We ran DFT (PBEsol) on Fe<sub>5</sub>CoNi (space group R3m, rhombohedral) (+4.5% biaxial strain in the (10-10) plane, other dimensions held) (remark: doubtful: the cells may be in different spin or electronic states, so their differences needn't come from the stated change) and found that its D(E) averaged from about 0.2 eV below to about 0.2 eV above E<sub>F</sub> is 1.331 states/eV per atom, its spin polarisation near the Fermi level is -25.69 %, its largest on-site spin moment is 2.390 μB, its strain-induced change in total energy is 48.42 meV/atom and its average in-plane stress (σ<sub>xx</sub> + σ<sub>yy</sub>)/2 (tensile > 0) is 10.91 GPa.
When Ag (space group Fm-3m) (+1.5% biaxial strain in the (111) plane, other dimensions held) is calculated with PBEsol+D3(BJ), the D(E) averaged from about 0.2 eV below to about 0.2 eV above E<sub>F</sub> is 0.259 states/eV per atom, the average Fermi velocity is 14.25 10⁵ m/s, the strain-induced change in total energy is 6.454 meV/atom and the average in-plane stress (σ<sub>xx</sub> + σ<sub>yy</sub>)/2 (tensile > 0) is 4.452 GPa.
We ran HISS on Dy2CuGa (space group P4/mmm) (-2.25% uniaxial strain along [001], other dimensions held) (remark: not the ground state) and found that its D(E) averaged from about 0.2 eV below to about 0.2 eV above E<sub>F</sub> is 0.473 states/eV per atom, its spin polarisation near the Fermi level is 9.12 % and its largest on-site spin moment is 5.078 μB.
When Hf3TiCr2Si4 (space group Amm2) (+2% uniaxial strain along [100], other dimensions held) is calculated with r2SCAN+SOC, the D(E) averaged from about 0.2 eV below to about 0.2 eV above E<sub>F</sub> is 0.486 states/eV per atom.
When HfCu<sub>4</sub>Zn (space group F-43m, cubic) (-1.5% uniaxial strain along [110]) is calculated with AM05, the D(E) averaged from about 0.2 eV below to about 0.2 eV above E<sub>F</sub> is 0.196 states/eV per atom.
We ran r2SCAN meta-GGA on Zn<sub>7</sub>Cu (space group Fmmm, orthorhombic) and found that its D(E) averaged from about 0.2 eV below to about 0.2 eV above E<sub>F</sub> is 0.281 states/eV per atom.
We ran DFT-LDA on 2H-NbS<sub>2</sub> (space group P6<sub>3</sub>/mmc, hexagonal) and found that its D(E) averaged from about 0.2 eV below to about 0.2 eV above E<sub>F</sub> is 0.925 states/eV per atom.
When MgTaCu4 (space group F-43m) (+0.75% biaxial strain in the (001) plane) is calculated with DFT (PBEsol), the D(E) averaged from about 0.2 eV below to about 0.2 eV above E<sub>F</sub> is 0.707 states/eV per atom, the strain-induced change in total energy is 0.926 meV/atom and the average in-plane stress (σ<sub>xx</sub> + σ<sub>yy</sub>)/2 (tensile > 0) is 1.563 GPa.
We ran r2SCAN+rVV10 on ZrMo<sub>2</sub>Se<sub>4</sub>Te<sub>2</sub> (space group Cm, monoclinic) (+3% biaxial strain in the (010) plane) and found that its D(E) averaged from about 0.2 eV below to about 0.2 eV above E<sub>F</sub> is 0.413 states/eV per atom, its strain-induced change in total energy is 9.484 meV/atom and its average in-plane stress (σ<sub>xx</sub> + σ<sub>yy</sub>)/2 (tensile > 0) is 2.185 GPa.
We ran r2SCAN meta-GGA on ScHfAl<sub>4</sub> (space group F-43m, cubic) and found that its D(E) averaged from about 0.2 eV below to about 0.2 eV above E<sub>F</sub> is 0.314 states/eV per atom.
We ran DFT (PBEsol) on Zr2TiWN4 (space group C2/m) (-1.5% biaxial strain in the (100) plane, other dimensions held) and found that its D(E) averaged from about 0.2 eV below to about 0.2 eV above E<sub>F</sub> is 0.338 states/eV per atom, its strain-induced change in total energy is 10.67 meV/atom and its average in-plane stress (σ<sub>xx</sub> + σ<sub>yy</sub>)/2 (tensile > 0) is -10.73 GPa.
When Hf<sub>3</sub>WCo<sub>2</sub>Ge<sub>3</sub> (space group Amm2, orthorhombic) (on the lattice of Ti3WCo2Ge3) is calculated with HSE06 hybrid DFT, the D(E) averaged from about 0.2 eV below to about 0.2 eV above E<sub>F</sub> is 0.306 states/eV per atom.
We ran OFR2 on ScYAsSb (space group R3m) and found that its D(E) averaged from about 0.2 eV below to about 0.2 eV above E<sub>F</sub> is 0.148 states/eV per atom.
When Y4SnSbS2 (space group P2/m) is calculated with vdW-DF3-opt2, the D(E) averaged from about 0.2 eV below to about 0.2 eV above E<sub>F</sub> is 0.395 states/eV per atom.
When InMn2Rh3 (space group P4/mmm) (-1.6% uniaxial strain along [001]) is calculated with LDA (VWN), the D(E) averaged from about 0.2 eV below to about 0.2 eV above E<sub>F</sub> is 0.634 states/eV per atom, the spin polarisation near the Fermi level is 74.28 % and the largest on-site spin moment is 3.353 μB.
When Cd<sub>2</sub>HgSSe<sub>2</sub> (space group P-3m1, trigonal) is calculated with DFT-LDA, the D(E) averaged from about 0.2 eV below to about 0.2 eV above E<sub>F</sub> is 0.368 states/eV per atom.
We ran HISS+SOC on YTi2Ge4 (space group Immm) (on the lattice of YSc2Ge4) and found that its D(E) averaged from about 0.2 eV below to about 0.2 eV above E<sub>F</sub> is 0.510 states/eV per atom.
When Sn3Si2 (space group R-3m) is calculated with r2SCAN meta-GGA, the D(E) averaged from about 0.2 eV below to about 0.2 eV above E<sub>F</sub> is 0.029 states/eV per atom.
When Pd<sub>4</sub>Ag<sub>5</sub> (space group Immm, orthorhombic) (-1.5% biaxial strain in the (100) plane) is calculated with r2SCAN meta-GGA, the D(E) averaged from about 0.2 eV below to about 0.2 eV above E<sub>F</sub> is 0.347 states/eV per atom and the average in-plane stress (σ<sub>xx</sub> + σ<sub>yy</sub>)/2 (tensile > 0) is -3.262 GPa.
We ran DFT (PBEsol) on Hf<sub>2</sub>Mo<sub>3</sub>Fe (space group R-3m, rhombohedral) (on the lattice of Hf2Mn3Fe) and found that its D(E) averaged from about 0.2 eV below to about 0.2 eV above E<sub>F</sub> is 0.787 states/eV per atom.
When TaW<sub>2</sub>Al (space group Fm-3m, cubic) is calculated with DFT (PBEsol), the D(E) averaged from about 0.2 eV below to about 0.2 eV above E<sub>F</sub> is 0.927 states/eV per atom and the average Fermi velocity is 4.330 10⁵ m/s.
We ran TPSS on V<sub>2</sub>Sn (space group I4/mmm, tetragonal) and found that its D(E) averaged from about 0.2 eV below to about 0.2 eV above E<sub>F</sub> is 0.691 states/eV per atom and its average Fermi velocity is 3.194 10⁵ m/s.
We ran DFT-LDA on In3GaTe4 (space group Pmmm) (-2.4% uniaxial strain along [010]) and found that its D(E) averaged from about 0.2 eV below to about 0.2 eV above E<sub>F</sub> is 0.436 states/eV per atom.
When AgCu<sub>3</sub>Sn<sub>3</sub> (space group I4mm, tetragonal) is calculated with optB88-vdW, the D(E) averaged from about 0.2 eV below to about 0.2 eV above E<sub>F</sub> is 0.375 states/eV per atom.